a-InGaZnO4 (low density, 5.53 g/cc), H atom (neighbours Ga at 1.54 Å (which has 3 O); nearest O at 2.76 and 2.80 Å) at an O vacancy holding one H (charge 0; as H on metal; the missing O was bonded to 3 In and 1 Ga; nearest metals Ga at 1.9 Å, In at 2.6 Å, In at 2.6 Å, In at 3.2 Å and Ga at 3.2 Å) by HSE06 on r2SCAN geometries (remark: not checked against measurements; a learned potential made the glass; this form is never the stable one in HSE06) => isotropic ¹H hyperfine coupling 20.8 MHz, principal ¹H hyperfine value (smallest in size) 18.8 MHz, principal ¹H hyperfine value (middle in size) 19.2 MHz, principal ¹H hyperfine value (largest in size) 24.4 MHz